Calculated properties

formula, symmetry, system, method, computed band gap [eV]
Pb4SSe2Te, No. 22, -, MN12-SX, 0.89
ScGaN2, No. 156, at p = 3 GPa, GW (G0W0 from PBE), 3.19
Cu2AlGaSSe3, No. 1, -, MS2, 1.03
CaHfN2, P4/nmm, -, r2SCANh, 2.90
PbSi7C2, No. 8, -, DFT-LDA, 0.00
KAg3CdC6N6, No. 149, "ε_biax = +1.5% in the (0001) plane, all other strains zero", hybrid DFT (HSE06), 3.60
HfFeNiSi2, No. 119, -, r2SCAN-L, 0.00
Mo3P2, No. 127, -, SOGGA11, 0.00
AlB4N5, I-4, -, hybrid DFT (HSE06), 5.30
Ti2Fe, I4/mmm, +1% biaxial strain in the (110) plane, DFT (r2SCAN), 0.00
EuAg2Ga2, No. 139, -, WC, 0.00
Zr2TiCo2Si3, No. 36, "ε_biax = +2% in the (001) plane, all other strains zero", HISS, 0.00
TlAsP2O6, No. 4, -, MN15, 6.40
Zn6SSe2Te3, No. 25, -, DFT (PBEsol), 0.90
LuAuO2, No. 166, -, TM, 2.25
Pd5Au2Cu, I4/mmm, +1.5% uniaxial strain along [100], DFT (PBEsol), 0.00